DFT results

Formula, Space group, System, Functional, Remark, Result
As + NH₂ dissociation channel of the isolated As(NH₂) molecule, -, -, r²SCAN-D4//ωB97X-D3(BJ), not checked against measurements; a ground state's spin is unsure, D_0 2.60 eV
gas-phase dissociative ionization e⁻ + GaH2(NHtBu) → GaH2⁺ + NHtBu + 2 e⁻, -, -, PBE0-D3(BJ)//ωB97X-D3(BJ), not checked against measurements, thermodynamic threshold (T = 0 K) 10.63 eV
monoclinic HfO₂, -, "V_O-La_Hf associate, charge +2, spin 1/2, on the O site with 3 Hf at a mean 2.08 Å, about C1 symmetry, nucleus: Hf with 7 O at 2.06 to 2.18 Å, 4.34 Å from the atom with the most spin", HSE06, the isotropic part lacks core polarization, isotropic hyperfine coupling constant of ¹⁷⁷Hf 4.89 MHz; ¹⁷⁷Hf dipolar HFC A_dip (A∥ = A_iso + 2A_dip) 1.22 MHz
cubic BN, -, "Zn atom occupying a B lattice site, ground-state configuration in each charge state", r2SCAN, not checked against measurements, "relaxation volume (charge state -1, electron reservoir at the VBM) 10.0 Å3; ΔV_rel (q = -1, EF = EC) 9.4 Å3; change in formation energy per unit tensile biaxial strain in the (001) plane for charge state -1 with the Fermi level at the valence band maximum -383 meV/%; formation energy strain slope, uniaxial tension ∥ [110], q = -1, EF − E_VBM = 0 -192 meV/%"
single Au atom on freestanding pristine monolayer MoS₂ in the 1H phase, -, at the site where it adsorbs, r²SCAN+rVV10, -, "q_Bader(Au) -0.06 e; Hirshfeld spin population of Au, N↑ − N↓ 0.65 μ_B; total magnetic moment 1 μ_B; shortest Au–S distance d_min 2.30 Å"
Si, -, "point defect Tiᵢ, defect density 1e20 cm-3, +1 charge state, 3 unpaired spins, electron-phonon scattering not included", HSE06 (partly with r²SCAN force constants) + T-matrix and Boltzmann transport, the same calculation in r2SCAN missed its lab check on dopants that give free carriers; leaves out scattering by the defect's spin or reorientation, κ_lat at 300 K with defect-induced IFC changes alone (defect mass set to zero) 121 W/(m K)
a shorted capacitor of wurtzite Al0.67Sc0.33N (0001) between Zr-ended ZrN(111) electrodes, -, "8 cation planes thick, ordered alloy with zigzag chains of the rarer cation, rock-salt ZrN strained to fit the film, abrupt single-domain model", r²SCAN+rVV10, not checked against measurements, film-center-to-bulk ratio of out-of-plane polarization 98 %
Ge, Fd-3m, "Bi on Ge's site at the extrinsic stacking fault on (111), charge 0, with its carrier, as in a heavily doped crystal", r²SCAN (VASP), not checked against measurements, "segregation energy at the site closest to the fault plane (negative = bound) -0.022 eV; ΔE_seg (most favorable site near the fault, negative = segregation favored) -0.075 eV"
"O atom transfer from adsorbed MoOCl to the Si-terminated (112) surface of tetragonal MoSi₂, leaving MoCl*", -, -, r²SCAN+rVV10//rev-vdW-DF2, the same calculation in rev-vdW-DF2 missed its lab check, activation energy from the adsorbed reactant 1.19 eV
InGaZnO₄, "P2/m, no. 10", "point defect Au_Ga, Ga and Zn ordered in rows, charge +1, spin 1/2, about Cs symmetry, nucleus: In with 6 O at 2.13 to 2.23 Å, 4.85 Å from the atom with the most spin, mean of 2 alike", HSE06, the isotropic part lacks core polarization, indium-115 isotropic HFC constant -4.64 MHz; ¹¹⁵In dipolar hyperfine coupling T (A∥ = A_iso + 2T) 0.28 MHz
the aqueous cleavage of the Si-N bond of Si(OH)3-N(SiH3)2 (a cluster model of silicon nitride) by water (helped by NH3), -, "3 further explicit waters, etchant at 1 mol/L, associative path", LC-ωPBE-D3(BJ)/SMD//B3LYP-D4, this method missed its lab check; ωB97M-V's Si-N barriers are far below those from measured etch rates, "Gibbs free energy of activation ΔG‡ at 25 °C for the greatest climb from the reactants or any previously reached minimum 71.1 kJ mol⁻¹; log10 k (Eyring, per bond, k in s⁻¹, 25 °C, 1 M etchant) 0.3"
a-GaZnO (Ga:Zn = 5:1), -, "Ga atom (bonded to 4 O; 3.66 Å from the defect) at an O vacancy holding one H (charge -1; as H on metal; the missing O was bonded to 2 Ga and 1 Zn; nearest metals Ga at 1.2 Å, Ga at 1.8 Å, Zn at 2.5 Å, Ga at 3.3 Å and Ga at 3.3 Å)", LAK on r²SCAN geometries, "such values missed their lab check; a learned potential made the glass; metals trap two of the electrons, and in HSE06 such forms are almost never as stable as charge +1", ⁷¹Ga quadrupole coupling constant (C_Q) 15.9 MHz
Mn_W–V_S complex in free-standing monolayer 2H-WS₂, -, -, HSE06, "such sites, shapes and spins missed their lab check", nearest-neighbor Mn–S distance in charge state +1 2.28 Å; Bader charge of the Mn atom in charge state +1 1.08 e; nearest-neighbor Mn–S distance in charge state 0 2.30 Å; Bader charge of the Mn atom in charge state 0 1.04 e; nearest-neighbor Mn–S distance in charge state -1 2.30 Å; Bader charge of the Mn atom in charge state -1 1.08 e
pristine Cu(111), -, "O atom (bonded to C, and to Cu of the surface) of intact adsorbed benzaldehyde, adsorbed at a surface density of 1.14 × 10¹⁴ per cm²", RPBE ΔSCF on r²SCAN+rVV10 geometries, "its lab check passed, but had no case like this", "O 1s core-level binding energy (CLBE, Fermi-level reference, aligned to one measured peak) 530.29 eV"
β-ZrF₄ (100) surface, -, "reaction Zr* + 4 F* + 2 SiCl4(g) → Zr vacancy + ZrF2Cl2(g) + 2 SiFCl3(g) at a top Zr atom (originally bonded to 6 F), 1.54 nm² surface cell", RPBE//r²SCAN+rVV10, r2SCAN+rVV10 missed its lab check on which materials etch, energy change of the overall reaction per etched atom 0.20 eV
asymmetric 22.6° grain boundary (13 -11 3)/(7 13 -9) (Σ13) in fcc Rh, -, -, PBEsol + Landauer transport, the same calculation in r2SCAN missed its lab check, RA 0.405 fΩ m²; average reflection probability R for electrons incident from the (13 1̄1 3) grain 48.3 %; average reflection probability R for electrons incident from the (7 13 9̄) grain 47.5 %; ballistic Landauer conductance per unit area 1.183 ×10¹⁵ S/m²